First-principles data

Q: What does r2SCAN meta-GGA give for TlHgSbBr6 (P312)?
A: The lowest ω_opt(Γ) (< 0 if imaginary) is 12.90 cm⁻¹.

Q: What does SCAN give for MgLaScO4 (Aem2) (on the lattice of MgLaLuO4) (remark: doubtful)?
A: The hole effective mass mh* harmonically averaged over directions is 2.429 m_0.

Q: What does DFT (PBEsol) give for AlFeRuMn (F-43m) (remark: not the ground state)?
A: The cell parameter a is 5.771 Å, the ρ is 8.252 g/cm^3 and the average distance from each atom to its closest neighbor is 2.499 Å.

Task: estimate the DFT (PBEsol) result for InB3P3As (Cm).
Answer: volume 15.2 Å³ per atom

Task: estimate the HSE06+BSE result for Y4CaSrO8 (Amm2) (+2.4% biaxial strain in the (001) plane).
Answer: BSE refractive index at 589 nm 2.050

Q: What does OFR2 give for FeCo2B2 (P4/mbm) (remark: doubtful)?
A: The E_f is -0.17 eV/atom.

Q: What does DFT-LDA give for chalcopyrite copper indium telluride (-2.25% uniaxial strain along [001], other dimensions held)?
A: The calculated band gap is 0.00 eV.
Experiment gives unstrained CuInTe2 (I-42d) a band gap of 0.96 eV.

Q: What does r2SCAN+rVV10 give for C17Fe5NiO16 (P-1) (remark: doubtful: the cell isn't fully relaxed)?
A: The E_f is -0.65 eV/atom.

Task: estimate the optB88-vdW result for Hf2Zr2CN3 (P3m1) (+3% biaxial strain in the (0001) plane, other dimensions held).
Answer: calculated band gap 0.00 eV

Task: estimate the DFT-LDA result for MoHfBa2O6 (Fm-3m).
Answer: E_f -3.40 eV/atom

Q: What does DFT (PBEsol) give for Co4Pd3Ni (Immm)?
A: The volume is 12.1 Å³ per atom.

Q: What does optPBE-vdW give for Bi4SrBaO12 (C2/m) (+0.8% biaxial strain in the (001) plane) (remark: doubtful)?
A: The hole effective mass mh* harmonically averaged over directions is 4.160 m_0.